DFT results

[r2SCAN+rVV10] Si(100)-(2×1), with one OH and one H on each dimer, and every OH on the same side of the row, reaction O-H* + O-SiH2(NEt2)* → (O)2SiH2* + HNEt2 (later ligand exchange; following O-H* + SiH2(NEt2)2 → O-SiH2(NEt2)* + HNEt2; the grafted Si is bonded to one O of the surface), 1.18 nm² cell: change in the cell's outward dipole (at the transition state, from the surface before the step) = 0.57 e Å, Hirshfeld charge of the reacting O atom (at the transition state) = -0.39 e, Hirshfeld charge of the reacting H atom (at the transition state) = 0.10 e, Hirshfeld charge of the reacting Si atom (at the transition state) = 0.42 e, Hirshfeld charge of the reacting N atom (at the transition state) = -0.06 e
[r2SCAN+rVV10] Ge(110), with one H on each top Ge atom, etch step (*Ge)(*GeH)Ge(OH)2 + H2O(g) + H2O(g) → (*GeH)Ge(OH)3 + *GeH + H2O(g) (H2O breaking the Ge-Ge back bond, with a second H2O as the proton's relay; once the site has reacted with 1 H2O), 1.36 nm² cell: change in the cell's outward dipole (after the step, with any gaseous product gone, from the surface before the step) = -0.11 e Å
[r2SCAN+rVV10] α-cristobalite SiO2(101) with 4.9 single silanols per nm², reaction O-H* + Nb(OEt)5 → O-Nb(OEt)4* + EtOH (first ligand exchange), 1.63 nm² cell: change in the cell's outward dipole (after the step, with any gaseous product gone, from the surface before the step) = 0.79 e Å
[r2SCAN+rVV10] Si0.5Ge0.5(100), with OH on each dimer's Si and H on its Ge, on alternate sides of the row, etch step (*Ge)2(*GeH)Si(OH) + HBr(g) → (*Ge)(*GeH)SiBr(OH) + *GeH (HBr breaking the Si-Ge back bond), at the Si that starts bonded to O at 1.66, Ge at 2.39, Ge at 2.39 and Ge at 2.46 Å, whose 2.39 Å bond breaks, 1.22 nm² cell (remark: one random arrangement of the alloy): change in the cell's outward dipole (with the products adsorbed, from the surface before the step) = -0.17 e Å
[r2SCAN+rVV10] (110) face of GaAs with no preadsorbed species, etch step CHF3(g) → CHF2 (on 1 As) + F (on 1 Ga) (CHF3 breaking its C-F bond), supercell cross-section 1.35 nm²: change in the cell's outward dipole (at the transition state, from the surface before the step) = 0.03 e Å, change in the cell's outward dipole (with the products adsorbed, from the surface before the step) = -0.25 e Å
[r2SCAN+rVV10] hydroxylated α-phase Al2O3(0001) at 15.3 bridging OH per nm², reaction O-H* + SiH2(NMe2)2 → O-SiH2(NMe2)* + HNMe2 (first ligand exchange), slab area 1.37 nm² per cell: change in the cell's outward dipole (after the step, with any gaseous product gone, from the surface before the step) = -0.02 e Å
[r2SCAN+rVV10] monoclinic HfO2(001) hydroxylated to 7.6 bridging OH/nm², reaction O-AlMe(OiPr)* + H2O → O-Al(OH)(OiPr)* + CH4 (co-reactant's ligand exchange; following O-H* + AlMe2(OiPr) → O-AlMe(OiPr)* + CH4; the grafted Al is bonded to two O and one OH of the surface), slab area 1.06 nm² per cell: change in the cell's outward dipole (after the step, with any gaseous product gone, from the surface before the step) = 0.04 e Å
[r2SCAN+rVV10] clean Si(001)-(2×1) terminated by a layer of P, neutral Sb atom on Si's site, slab area 2.36 nm² per cell (remark: a carrier lies partly on the slab's underside; includes a rearrangement of the surface): change in the cell's outward dipole (with Sb in the third atomic layer (under a dimer row), from the slab with Sb in the ninth atomic layer) = 0.11 e Å